DFT results

DD-r²SCAN run on silicon, Al_Si-Al_Si complex, most stable geometry for each charge state finished: P_min (q = 0), lowest principal value of the elastic dipole tensor Pij (P > 0 for expansion) = -1.4 eV, P2 (q = 0), elastic dipole tensor eigenvalue with P1 ≤ P2 ≤ P3 (positive for expansion) = 11.8 eV, P1 in the 0 charge state (elastic dipole principal values ordered P1 ≥ P2 ≥ P3, positive for dilatation of the crystal) = 11.8 eV
ωB97M-V//PBE0-D3(BJ) run on gaseous V(vinyl)4 finished: ground-state spin multiplicity = 2
transition-state theory on r²SCAN+rVV10 run on clean monoclinic ZrO₂(-111) surface, etch step CH3Cl(g) → CH3 (on 1 O) + Cl (on 1 Zr) (CH3Cl breaking its C-Cl bond), 1.33 nm^2 surface supercell (remark: not checked against measurements) finished: lg(r/s⁻¹) per free surface site at 250 °C, starting from the gas at a pressure of 1 Torr = -4.9, lg(r/s⁻¹) per free surface site at 600 °C, starting from the gas at a pressure of 1 Torr = -2.0, log10 k_ads→TS (s⁻¹) at 25 °C, adsorbed state as reactant = -10.9, log10 k_ads→TS (s⁻¹) at 250 °C, adsorbed state as reactant = -0.8, log10 k_ads→TS (s⁻¹) at 600 °C, adsorbed state as reactant = 4.7
B2GP-PLYP-D3(BJ)//ωB97X-D3(BJ) run on gas-phase dissociative ionization e⁻ + Rh(EtCp)(CO) → Rh(EtCp)⁺ + CO + 2 e⁻ (remark: not checked against measurements; a ground state's spin is unsure) finished: minimum energy thermochemically required for the reaction at 0 K = 8.55 eV
harmonic transition-state theory on RPBE//rev-vdW-DF2 run on reaction NH₃* + I* → NH₂* + HI* on Al-terminated Al₃Ta(110) finished: log10 of the reverse rate constant in s⁻¹ at 300 °C, per site at unit coverages = 9.7
PBE0-D3(BJ) on r²SCAN+rVV10 geometries run on amorphous SiOₓ with x = 1.5 (modelled as Si44O66), reaction Si-Si + HF → Si-F + H-Si of one molecule with one Si-Si bond, at one 2.42 Å bond picked for a low transition state, with the attacked Si bonded to 2 O and 2 Si, and the leaving Si to 2 O and 2 Si at angles of 101°, 105° and 125° to the bond (remark: barely checked against measurements; the glass is a bond-switching model; other bonds change too; probably about 0.2 eV too low, to judge by coupled cluster on molecules) finished: ETS (vs. free gas + empty glass) = 0.89 eV, reaction barrier measured from the molecule's most stable state beside the bond = 1.23 eV
LC-ωPBE-D3(BJ)/SMD//B3LYP-D4 run on aqueous reaction between the HF₂⁻ anion and SiH(SiH₃)₂-H (a cluster analogue of silicon) that breaks the Si–H bond, explicit solvation by 4 further H2O, 1 mol dm⁻³ etchant, by an associative mechanism (remark: this method missed its lab check; the change with temperature is unreliable) finished: lg(k/s⁻¹) per bond from Eyring theory at 80 °C and c(etchant) = 1 mol/L = -0.8
rev-vdW-DF2 run on BCl₃/Rh(111) (remark: this method missed its lab check) finished: ΔE_ads (negative for stable adsorption) = -1.41 eV, formation energy relative to HCl(g), BH₃(g) and H₂(g) = -3.82 eV